Computed values

| compound | space group | system | method | remark | result |
|---|---|---|---|---|---|
| SiC | P6₃mc | B4 structure, tensile axis ∥ [101̄0], uniaxial stress state | r2SCAN meta-GGA | - | small-strain Young's modulus 512 GPa |
| breakup of surface-bound HCOOH into adsorbed HCO and OH fragments on the (101̄5) face of ruthenium already carrying 8.9 CO per square nanometer | - | A = 1.35 nm² | RPBE//rev-vdW-DF2 | the layer rearranges into a higher form than its reference, and a lower one may exist; the barrier may be too high, as the path starts above the reactants' lowest state; the search may have missed a lower arrangement of the layer; the reactant is unbound in this method, so this means little | energy barrier for the surface reaction from the adsorbed initial state 1.47 eV |
| reaction Ni(CH2CHCH2)(Cp)* → Ni(CH2CCH2)(Cp)* + H* on Ni-terminated δ-Ni2Si(100) (axes b < a < c) precovered with 13.4 Si per nm² | - | A = 1.05 nm² | RPBE//rev-vdW-DF2 | the surface itself rearranges | energy barrier for the surface reaction from the adsorbed initial state 2.43 eV; transition-state energy relative to the gas-phase reactant 1.45 eV |
| amorphous 2:3:1 indium-gallium-zinc oxide | - | Ga atom (neighbours O at 1.82, 1.83, 1.84 and 1.88 Å; nearest metal Ga at 3.04 Å; 2.37 Å from the defect) at interstitial H (charge +1; as a hydroxyl; nearest metals Ga at 2.4 Å, In at 2.5 Å, Ga at 2.5 Å, Ga at 2.8 Å and Ga at 3.0 Å) | HSE06 on r²SCAN geometries | such values missed their lab check; a learned potential made the glass; includes a lasting rearrangement of the glass | ⁷¹Ga quadrupolar coupling constant C_Q 13.1 MHz; asymmetry parameter η of the electric field gradient tensor 0.49 |
| a 5-atom Sn cluster on monolayer 1T-HfS2 | - | lowest form found, unreacted with the surface | rev-vdW-DF2 | the same calculation in r2SCAN+rVV10 missed its lab check; the program warned about an electronic state | per-atom atomization energy of the supported cluster, to free atoms and the bare surface 2.68 eV |
| PtSSe on ZrS₂ with the Se plane at the interface (Se-Pt-S upward), sliding from AbC AcB to AbC BaC stacking | - | bottom-up stacking notation, uppercase anions, strained into a commensurate 1×1 cell | DFT-LDA | not checked against measurements | peak sliding shear stress from the AbC AcB stacking configuration 481 MPa |
| Si vacancy with 4 N in place of 4 C beside it near the interface of nitrided SiO2 on the polar faces of 4H-SiC | - | 3.2 Å deep on the 4H-SiC side of interface 1, nitrided SiO₂/Si-face 4H-SiC(0001) | TASK | one site in one model; the same calculation in HSE06 missed its lab check | +2/0 trap level above the valence band edge of 4H-SiC 0.16 eV |
| gas-phase reaction BF₂CH₃ + HF → BF₃ + CH₄ | - | - | ωB97X-D3(BJ) | - | r_B–F (new bond in product 1) 1.32 Å; Mayer bond order (MBO) of the newly formed B–F bond in the first product 1.25; net atomic charge of B in the first product by Hirshfeld partitioning 0.43 e; d(H–C) of the new bond in the second product 1.10 Å; MBO of the newly formed H–C bond in product 2 1.00 |